Calculations on InB$_{2}$N$_{2}$P in Cm, #8 with DFT (PBEsol) yield a lattice parameter a of 15.70 Å, a length of lattice vector b of 3.019 Å, a length of lattice vector c of 9.470 Å, a theoretical density of 3.608 g/cm^3, a mean nearest-neighbour distance of 1.572 Å and a conventional unit cell angle β of 126.7 °. Calculations on TaNbV2N4 in Pm (-1.5% uniaxial strain along [100]) with DFT (PBE) yield a lattice parameter a of 7.326 Å, a length of lattice vector b of 2.883 Å, a length of lattice vector c of 7.463 Å, a theoretical density of 9.156 g/cm^3, a mean nearest-neighbour distance of 2.102 Å and a minimum first-shell distance around V of 2.046 Å.